Computed values

formula; symmetry; system; method; remark; ΔE_sub [eV]
orthorhombic MgGeN₂; Pna2₁; Bi-for-Mg substitution, 1 in 8; LDA; doubtful: it includes the strain energy of another functional's geometry; 6.1